With r²SCAN+SOC, we obtain for MnAgZnIn in P4mm, no. 99 a net magnetic moment μ of 0.89 μB per atom.
With HSE06, we obtain for Y2Co2In in Immm, no. 71 a net magnetic moment μ of 0.55 μB per atom.
With EV93, we obtain for Ba2Cu2CoO2S2 in I4/mmm a net magnetic moment μ of 0.24 μB per atom.
With GGA-PBEsol, we obtain for CoInO4 in P21/c, no. 14 (with the lattice vectors of IrInO4) a net magnetic moment μ of 0.33 μB per atom.
With optB88-vdW+U, we obtain for VInBiF6 in P3, no. 143 a net magnetic moment μ of 0.33 μB per atom.
With HSEsol, we obtain for PtCo4Pd in P2/m, no. 10 (with the lattice vectors of MnCo4Pd) (remark: doubtful: a control may not isolate what it is meant to, or may not be quite as described) a net magnetic moment μ of 1.47 μB per atom.
With HISS, we obtain for TiCoGe in P63/mmc, no. 194 (with the lattice vectors of MnCoGe) a net magnetic moment μ of 0.50 μB per atom.
Calculations on Fe2BiSbO8 in Immm, no. 71 with r²SCAN+rVV10 (remark: not the ground state) yield a net magnetic moment μ of 0.83 μB per atom.
With r²SCAN, we obtain for CaFeOSe in P21 a net magnetic moment μ of 0.00 μB per atom.
Calculations on Mn6InGaC2 in Fm-3m, no. 225 (+1% strain applied along the [001] axis) with HISS yield a net magnetic moment μ of 2.40 μB per atom.
With SCAN, we obtain for ZnFeP2O7 in P1, no. 1 a net magnetic moment μ of 0.36 μB per atom.
Calculations on VMn3Ga2C2 in P3m1, no. 156 with OFR2 yield a net magnetic moment μ of 0.90 μB per atom.
With mTASK, we obtain for CaCoCu2O4 in P4/mmm, no. 123 a net magnetic moment μ of 0.39 μB per atom.
Calculations on Sc3FeO in Pm-3m, no. 221 ((111) in-plane biaxial strain of -1.5%) with SOGGA11 yield a net magnetic moment μ of 0.23 μB per atom.
Calculations on CrPd2Zn in Fmmm, no. 69 with HSE06 yield a net magnetic moment μ of 0.00 μB per atom.
Calculations on Sr2AlFeO6 in Fm-3m, no. 225 with HSE06 (remark: not the ground state) yield a net magnetic moment μ of 0.30 μB per atom.